DFT results

Compound	Space group	Case	Theory	Result
MnTe	F-43m	-	MS-PBEl	magnetic moment 2.50 Bohr magnetons per atom
Sr3Ga2Cu2O5Se2	I4/mmm	+0.5% uniaxial strain along [100]	DFT-r2SCAN	theoretical min. direct gap 0.240 eV
Sn2GeTe3	#15	-	DFT-PBEsol	formation energy from the elements -0.21 eV per atom
Ir3Ge7-type trimolybdenum heptaantimonide	-	+1% axial strain in the [001] direction	DFT (LDA)	theoretical band gap 0.00 eV
Heusler NbCo2Al	#225	-1% axial strain in the [001] direction	vdW-DF2	V/N 13.9 Å³ per atom
Mg2PbZnTe4	#8	at the lattice parameters of Mg2CdZnTe4	evGW@r2SCAN	theoretical band gap 1.31 eV
Ga4PAsSb2	Amm2	at 1 GPa	r2SCAN+rVV10	median photon energy hν for optical transitions 3.812 eV
LiAgAl2Sn2Se8	Imm2	+0.5% uniaxial strain along [001]	DFT-r2SCAN	onset of the high-absorption region (α ≥ 10/μm) 2.586 eV; reflectivity at 589 nm 25.34 %; n(589 nm) 2.985; k at 589 nm 0.335; n(193 nm) 1.937; k at 193 nm 2.293